Calculated properties

LiAgGa2S4 (I-42m), biaxial ε∥ = +2.4%, (001) plane | PET-OMat-S+D3(BJ) (machine-learned potential) | energy relative to the unstrained structure: 5.817 meV per atom | average in-plane normal stress (+ tensile, − compressive): 1.896 GPa